DFT results

Compound  Symmetry  Functional  Shear modulus (Hill average) [GPa]  Young's modulus (Hill average) [GPa]  Elastic constant C11 [GPa]  Elastic constant C12 [GPa]  Elastic constant C13 [GPa]  Elastic constant C33 [GPa]
tetragonal Zr2CuAl  No. 139  PET-MAD-S 1.6 (machine-learned potential)  32.76  89.04  138.2  66.72  109.5  140.0